BiBaCs (Pnma) | r²SCAN | net moment: 0.00 μB/atom